| Compound | Space group | Case | Method | Remark | Result |
|---|---|---|---|---|---|
| indium-doped Al0.75Sc0.25N, hexagonal BN-like polymorph with planarity enforced, 12.5% cation-site doping | - | stress-free, one quasi-random Al30Sc12In6N48 cell | DFT (r2SCAN) | the same calculation in HSE06 missed its lab check | calculated band gap Eg (counting any defect levels) 2.36 eV |
| the reaction Al(CH3CH(CH2)CH3)2* + TiCpCl3* → Al(CH3CH(CH2)CH3)2Cl* + TiCpCl2* on Al-terminated γ-TiAl(110) | - | - | rev-vdW-DF2 | this method missed its lab check; only an estimate, as no saddle converged | activation barrier from reactants adsorbed at infinite separation 0.51 eV |
| Si | P63/mmc | interstitial Cu at the I3 (T2) stacking fault on (0001), charge +1 | r2SCAN (VASP) | not checked against measurements | segregation energy at the most favorable site in or next to the fault (negative if bound) -0.009 eV |
| Al-terminated θ-CuAl2(001) with a flat, clean surface | - | 144 Å² surface cell | PBEsol + Boltzmann transport | the same calculation in r2SCAN missed its lab check on pure metals | complement of the specularity parameter, 1 - p (0 for specular scattering) 0.172; surface-scattering contribution to the resistivity–thickness product per surface, thick-film limit 3.27 μΩ cm nm; fraction of drift momentum lost in electron scattering, 1 - p, before relaxation (0 if specular) 0.174; slope of film resistivity versus inverse thickness per surface, thick-film limit, if surface scattering were fully diffuse 18.98 μΩ cm nm |
| substitutional N at the O site in amorphous InGaZnO4 | - | at an O site originally bonded to In at 2.05 Å, In at 2.06 Å, In at 2.12 Å | DD-PBE0 | a learned potential made the glass; not checked against measurements, and a related check on crystals missed; a single hole may be bound too weakly; one site in one model; includes a lasting rearrangement of the glass | effective two-electron correlation energy (U_eff) 0.63 eV |
| isolated neutral Na–Tc atom pair | - | lowest electronic state found, relative to the separate atoms | scalar-relativistic ωB97M-V | not checked against measurements | interaction energy ΔE_int at 0.5 Å 944.4 eV; interaction energy ΔE_int at 0.6 Å 517.6 eV; interaction energy ΔE_int at 0.7 Å 303.6 eV; interaction energy ΔE_int at 0.8 Å 191.4 eV; interaction energy ΔE_int at 0.9 Å 125.4 eV; interaction energy ΔE_int at 1 Å 83.17 eV |
| gas-phase dissociation C6H5I → C6H4I (SMILES Ic1[c]cccc1) + H | - | parent molecule: iodobenzene | r2SCAN-D4//ωB97X-D3(BJ) | not checked against measurements | bond dissociation energy (BDE) at 0 K 4.58 eV |
| indium-doped Al0.75Sc0.25N, hexagonal BN-like polymorph with planarity enforced, 8.33% cation-site doping | - | stress-free, one quasi-random Al32Sc12In4N48 cell | HSE06 on r2SCAN+rVV10 geometries | not checked against measurements | E − Ewz 148.8 meV per formula unit |